Computed values

| formula | space group | system | functional | remark | result |
|---|---|---|---|---|---|
| product complex of the gas-phase ligand exchange Hf(N(CH3)2)3Cp + AlH3 → HfH(N(CH3)2)2Cp + AlH2(N(CH3)2) | - | in the singlet electronic state | ωB97M-V//ωB97X-D3(BJ) | not checked against measurements | H(298 K) − ΣH(free reactants, 298 K) -176.8 kJ mol⁻¹ |
| breaking of the Si-N bond in a cluster model of SiCN, Si(CH$_{3}$)$_{3}$-NHSiH$_{3}$, on reaction with H$_{2}$F$_{3}$⁻ in the aqueous phase | - | direct reaction in 1 M etchant without forming an adduct, 3 extra explicit solvent waters | ωB97M-V/C-PCM//B3LYP-D4 | this method missed its lab check | Gibbs free energy of the reactant complex relative to the separated reactants at 25 °C 42.5 kJ mol⁻¹; Gibbs free energy of the transition state (Si–F formation, Si–N cleavage and H transfer) relative to the separated reactants at 25 °C 75.1 kJ mol⁻¹; free energy of the product complex with respect to the isolated reactants at 25 °C 12.4 kJ mol⁻¹ |
| β-gallia | C2/m | vanadium on the gallium site, octahedral Ga site, +2 charge state, phonon-carrier scattering neglected, defect concentration 1×10²⁰ cm⁻³, lattice parameters b < c < a | r2SCAN + T-matrix and Boltzmann transport | this method missed its lab check on dopants that give free carriers; the defect's scattering is probably a little low; the change in the bonds probably reaches beyond the atoms calculated | lattice thermal conductivity along the a axis at 300 K 12.0 W m⁻¹ K⁻¹; κ$_{L}$ along b at 300 K 18.1 W m⁻¹ K⁻¹; κ$_{ph}$ (⊥ ab, T = 300 K) 15.3 W m⁻¹ K⁻¹ |
| coherently strained Si$_{0.5}$Ge$_{0.5}$ on (001) silicon | - | Ge atom (bonded to 2 Si at 2.40 Å and 1 Ge at 2.58 Å; 2.1 Å from the defect's centre; 2.1 Å into the Si0.5Ge0.5 from the interface) at a Ge vacancy (charge 0; 0.7 Å into the Si0.5Ge0.5 from the interface) in a stack | HSE06 ΔSCF | atoms' shifts narrowly missed their lab check; one small model of the interface; includes a wider rearrangement of the stack; atoms move off their sites | ΔE$_{B}$(Ge 2p) relative to the same atom in the defect-free system -0.04 eV |
| amorphous 2:1:2 indium-gallium-zinc oxide | - | O atom (bonded to 1 Ga and 3 Zn at 1.86 to 2.02 Å), pristine, quenched model 6 | HSE06 on r2SCAN geometries | such values missed their lab check; a learned potential made the glass | C_Q(¹⁷O) 1.44 MHz |
| BN | F-43m | Mg on B's site next to Mg on B's site, charge 0, spin 1, about C2v symmetry, nucleus: B with 4 N at 1.50 to 1.63 Å, 3.44 Å from the atom with the most spin, mean of 2 alike | r2SCAN on HSE06 geometries | probably depends on the cell's size | nuclear quadrupole coupling constant of ¹¹B -0.69 MHz; atomic spin population (Voronoi partitioning) -0.002 electrons |
| pristine AlN(10$\bar{1}$0) | - | C atom (in C2H6N; bonded to 3 H and N; C-N 1.46 Å) of reacted W(NtBu)2(NMe2)2 (split into C10H24N3W (on Al and N) and C2H6N (on Al)), adsorbed at an areal density of 0.59/nm² | r2SCAN on r2SCAN+rVV10 geometries | other products may be lower | ground-state partial charge on C from Bader analysis 0.37 e; atoms-in-molecules (AIM) charge on C with the core vacancy present and its charge counted -0.77 e; Bader electrons gained by the adsorbate upon core-hole creation (overestimates the charge transfer) 0.13 |
| wurtzite GaN | P63mc | O on N's site next to a vacancy of N, charge +1, spin 1/2, about Cs symmetry, nucleus: N with 4 Ga at 1.94 to 1.95 Å, 3.73 Å from the atom with the most spin, mean of 2 alike | HSE06 | - | smallest-magnitude principal value of the ¹⁴N hyperfine tensor 11.6 MHz; ¹⁴N HFC principal value A$_{ii}$ (second largest in magnitude) 11.7 MHz; largest-magnitude principal value of the ¹⁴N hyperfine tensor 16.0 MHz; core contribution to A$_{iso}$(¹⁴N) -1.17 MHz |
| Mo | Im-3m | H-O pair (interstitial H and interstitial O), 108-site supercell, 2.38 Å apart, sharing 1 host neighbour, H beside 4 Mo, O beside 4 Mo | r2SCAN | - | V$_{rel}$(pair) − ΣV_rel(isolated defects) 0.9 Å^3; max. displacement of a matrix atom 0.26 angstrom; Bader charge on H -0.51 e; d$_{min}$(H-Mo) 1.86 angstrom; Bader charge on O -1.22 e; d$_{min}$(O-Mo) 1.96 angstrom |
| Ru | P63/mmc | Al-N pair (Al on Ru's site and interstitial N), 96-site supercell, 4.53 Å apart, sharing 1 host neighbour, N beside 6 Ru | r2SCAN | not checked against measurements; the interaction reaches far, so further shells and periodic images may matter; may not be converged with the k-mesh | binding energy of the complex (positive if association is favoured) 0.076 eV |
| the product complex of the gas-phase ligand exchange Rh(acac)(cod) + AlH(CH3)2 → RhH(cod) + Al(acac)(CH3)2 | - | singlet; acac: acetylacetonate, cod: 1,5-cyclooctadiene | ωB97X-D3(BJ) | - | rhodium–oxygen distance for the bond that the reaction cleaves 3.34 angstrom; bond order (Mayer) of the Rh–O bond broken on going from reactants to products 0.00; aluminum–hydrogen distance for the bond that the reaction cleaves 1.89 angstrom; bond order (Mayer) of the Al–H bond broken on going from reactants to products 0.33; Rh–H distance (bond formed in the reaction) 1.64 angstrom; Rh-H Mayer bond order (bond formed by the reaction) 0.64 |
| Ru2Si | Pnma | free-standing 0.61 nm diameter [100] nanowire, 12 atoms per repeat, as Ru8Si4 | RPBE on rescaled r2SCAN geometries | functionals differ widely on its moments | DOS at E$_{F}$ 1.73 states/(eV atom) |
| reaction Rh(EtCp)(chd)* → Rh(cyclo[CH2CHCHCHCHCH])(EtCp)* + H* on Rh(111) precovered with 7.6 CO per nm² | - | 1.57 nm² cell, chd: 1,3-cyclohexadiene | rev-vdW-DF2 | - | breaking C-H bond distance at the TS 1.57 angstrom; absolute value of the transition-state imaginary frequency, frozen slab 481 cm^-1; Q$_{ads}$^TS (Bader, net) 0.84 e; ZPE correction to E$_{a}$,fwd -0.09 eV |
| [RuBr$_{2}$(H$_{2}$O)$_{4}$]⁺ in aqueous solution | - | octahedral, one unpaired electron | B3LYP-D4/C-PCM with no outer waters | - | r(O–H) for the most positive H 0.973 angstrom; zero point energy E$_{ZP}$ 272.3 kJ mol⁻¹; number of atoms coordinated to Ru 6 |
| germanium (100)-(2×1) surface, dimer dangling bonds each saturated by one H | - | reaction Ge-H* + SiH2(NEt2)2 → Ge-SiH2(NEt2)* + HNEt2 (ligand exchange on a hydrogen-ended surface), slab model with a 1.28 nm² lateral cell | r2SCAN+rVV10 | not checked against measurements; a lower path may exist | ΔE‡ (from the adsorbed state) 0.60 eV; apparent barrier referenced to separated reactants -0.03 eV; reverse reaction barrier relative to the adsorbed product state 0.34 eV; effective energy barrier including the desorption step (largest climb from any state to any later state) 0.60 eV |
| C | Fd-3m | Al on C's site at the 30° Shockley partial, Burgers vector 1/6⟨112⟩, line along ⟨110⟩, glide plane (111), core structure: glide set, with its core atoms paired along the line, one defect per 10.1 Å of line | HSE06 on r2SCAN geometries | the same calculation in r2SCAN missed its lab check in Si | defect–dislocation binding energy at E$_{F}$ = E$_{V}$ + 0.07 eV, positive for attraction 3.18 eV; defect–dislocation binding energy at E$_{F}$ = E$_{V}$ + 5.13 eV, positive for attraction 2.38 eV |